[LDA] KYCoCl6 (P312, No. 149) (remark: doubtful: it includes the strain energy of another functional's geometry): formation energy = -1.79 eV per atom
[SevenNet-l3i5 (machine-learned potential)] Co6IrPt (P4/mmm, No. 123): formation energy = 0.00 eV per atom
[HSE06] LuAuTe2 (R-3m, No. 166) (remark: doubtful: it includes the strain energy of another functional's geometry): formation energy = -0.78 eV per atom
[PBEsol] PdCuSbSeS (Cmc2_1, No. 36): formation energy = -0.35 eV per atom
[PBEsol] TiTaCo4Ir2 (Pmm2, No. 25): formation energy = -0.41 eV per atom
[LDA] Fe7Pd2 (P-3m1, No. 164): formation energy = 0.14 eV per atom
[r2SCAN+D3(BJ)] BiAsS3 (R3m, No. 160): formation energy = -0.26 eV per atom
[PET-OMat-S (machine-learned potential)] IrNi3Au6Al2 (P3m1): formation energy = -0.05 eV per atom
[r2SCAN] Sr2ZrSnO6 (Fm-3m, No. 225): formation energy = -3.02 eV per atom
[PBEsol] SrMgGa4 (P6/mmm, No. 191): formation energy = -0.35 eV per atom
[MACE-MPA-0 (machine-learned potential)] NbGeSi2O8 (Pm): formation energy = -2.43 eV per atom
[LDA] Sc4NiPd2Zn (R-3m, No. 166) (remark: doubtful: it includes the strain energy of another functional's geometry): formation energy = -0.65 eV per atom
[SCAN+rVV10] Na3ClBr2 (P-3m1, No. 164): formation energy = -2.00 eV per atom
[MACE-MPA-0 (machine-learned potential)] MgCd3Zn2Te6 (Cm): formation energy = -0.55 eV per atom
[HSE06] Ti6AlGa2N3 (C2/m): formation energy = -1.23 eV per atom
[r2SCAN+SOC] Sc6PtTe2 (P-62m, No. 189): formation energy = -0.98 eV per atom
[r2SCAN+rVV10] Zn2CrS4 (Aem2, No. 39) (remark: doubtful: it includes the strain energy of another functional's geometry): formation energy = -0.58 eV per atom
[BEEF-vdW] CoCu3 (P4/nmm) (remark: doubtful: it includes the strain energy of another functional's geometry): formation energy = 0.08 eV per atom
[AM05] BaSrMg5Hg5 (Pmmm, No. 47) (remark: doubtful: it includes the strain energy of another functional's geometry): formation energy = -0.40 eV per atom
[vdW-DF-cx] MgCdCu2O4 (Cmmm, No. 65) (remark: doubtful: it includes the strain energy of another functional's geometry): formation energy = -1.28 eV per atom
[PBEsol] Sr3PbO4 (Pm-3m, No. 221): formation energy = -2.41 eV per atom
[HSE06] Ba4SiGe3 (Cm, No. 8): formation energy = -0.61 eV per atom
[WC] Sc4RhCo3 (P4/mmm) (remark: doubtful: it includes the strain energy of another functional's geometry): formation energy = -0.54 eV per atom
[OFR2] Co2HfZr2S8 (C2/m) (remark: doubtful: it includes the strain energy of another functional's geometry): formation energy = -1.23 eV per atom